orthorhombic perovskite strontium zirconium oxide (Pnma) was studied in HSE06, where its theoretical Eg equals 5.33 eV.
monoclinic C18H14O2N4 (C2/c) was studied in HSE06, where its theoretical Eg equals 3.82 eV.
Within DD-r²SCANH with spin-orbit coupling, orthorhombic lanthanum yttrium oxide is found to have a theoretical Eg of 7.32 eV.
Within HSE06, triclinic copper(II) hexafluoroantimonate (CuSb2F12) (P-1) is found to have a theoretical Eg of 4.55 eV.